Compound & Symmetry & Case & Method & Remark & Result \\
\hline
SiC (carborundum) & #216 & shear displacement of 1/2[11̄0] across the (111) slip plane, in the shuffle set, with 10×10²⁰ free electrons per cm³ & HSE06 on r2SCAN geometries & not checked against measurements & unstable SFE with out-of-plane relaxation only 4154 mJ/m² \\
ZnTe (zinc telluride) & #216 & shear displacement of 1/2[11̄0] across the (111) slip plane, in the shuffle set, under 3% tensile strain along the plane's normal, counting the work against that constant stress & r²SCAN & not checked against measurements & unstable stacking fault energy γ_usf with in-plane relaxation also allowed 688 mJ/m²; fractional slip displacement at the energy maximum, with lateral as well as normal relaxation 0.5 \\